Simulation summary

formula	system	method	remark	result
Ru(0001) with one hcp-bound O atom per four top-layer Ru atoms (2×2 periodicity)	C atom (in C9H9O3Ru; bonded to 3 C and Ru; one of 2 alike) of the adsorbed product of the step Ru(dmbd)(CO)3 → C9H9O3Ru* + H* (Ru(dmbd)(CO)3 dissociates at a C-H bond of one of the diene's methyls; dmbd = 2,3-dimethylbutadiene), surface coverage 0.99 nm⁻²	r²SCAN ΔSCF on r²SCAN+rVV10 geometries	its lab check passed, but had no case like this; the product may have lower forms	C 1s core-level binding energy relative to E$_{F}$ (calibrated against one experimental peak) 284.69 eV
gaseous n-C6H14	name: hexane	r²SCAN-D4//ωB97X-D3(BJ)	this method's mean absolute error is over its lab check's limit	vertical ionisation energy (VIE) 10.19 eV
gaseous MnMe(CO)4⁺	quartet, cation of: tetracarbonyl(methyl)manganese	ωB97M-V//ωB97X-D3(BJ)	a ground state's spin is unsure	ΔE$_{el}$(quartet → doublet) 0.11 eV; ΔE(quartet → sextet) excluding zero-point energy -0.10 eV
the gas-phase dissociative ionization e⁻ + AlCpCl → AlCp⁺ + Cl + 2 e⁻	-	CCSD(T)//ωB97X-D3(BJ)	not checked against measurements	thermodynamic threshold energy at 0 K 10.34 eV